* LaOS (110) in Cmce, terminated by La over S, from the bulk band edges: HSE06 electron affinity 1.18 eV
* RbBF$_4$ (001) in Pnma, terminated by F over F and Rb, from the bulk band edges: r2SCAN electron affinity 0.37 eV
* pseudobrookite MgTi$_2$O$_5$ (001), terminated by O over TiO, from the bulk band edges: r2SCAN electron affinity 4.10 eV
* Cs2Au2SnS4 in Fddd, (010) surface, ending in 2 S over Cs2Au2Sn, from the bulk band edges: r2SCAN+rVV10 electron affinity 3.35 eV
* scheelite-type BaWO$_4$ (001) in I4$_1$/a, terminated by 2 O over BaW, from the bulk band edges: r2SCAN electron affinity 2.10 eV
* Ba$_2$LuSbO$_6$ (100) in Fm$\bar{3}$m, terminated by O over 2 Ba, from the bulk band edges: r2SCAN electron affinity -0.14 eV
* AgCd$_2$AlSe$_4$ (001) in I$\bar{4}$2m, terminated by a half-occupied layer of Cd over 2 Se, from the bulk band edges: r2SCAN+rVV10 electron affinity 4.40 eV
* Ba$_4$MgSi$_2$N$_6$ (011) in Fddd, terminated by Ba over Ba and N, from the bulk band edges: r2SCAN electron affinity -0.07 eV
* La3CoGaS7 in P63, (10-10) surface, ending in S over S and La, from the bulk band edges: r2SCAN electron affinity 4.64 eV
* TlH$_2$PO$_4$ (001) in P2$_1$/c, terminated by O over H, O and Tl, from the bulk band edges: HSE06 electron affinity 2.48 eV
* BaZrV$_2$O$_8$ (10$\bar{1}$2) in P$\bar{3}$m1, terminated by O over O, from the bulk band edges: r2SCAN electron affinity 4.20 eV
* Sn$_5$O$_6$ (100) in P2$_1$/c, terminated by Sn over O and O, from the bulk band edges: r2SCAN+rVV10 electron affinity 3.26 eV